First-principles data

LAK ΔSCF on r²SCAN geometries predicts that a Zn atom (with a share of the trapped electrons; neighbours O at 2.00, 2.18 and 2.30 Å; nearest metal Zn at 2.44 Å; 2.8 Å from the defect) at an O vacancy holding one H (charge -1; as H on metal; the missing O was bonded to 1 Ga and 3 Zn; nearest metals Ga at 1.8 Å, Zn at 2.1 Å, Zn at 2.2 Å, Zn at 2.8 Å and Zn at 3.2 Å) in Ga-Zn-O in the amorphous phase (Ga:Zn at. ratio 1:2) (remark: not checked against measurements; a learned potential made the glass; metals trap two of the electrons, and in HSE06 such forms are almost never as stable as charge +1; without the cell's charged background, about 0.2 eV higher per unit of positive charge) has a Zn 2p core-level binding energy shift relative to the Zn average in the defect-free film of 0.32 eV.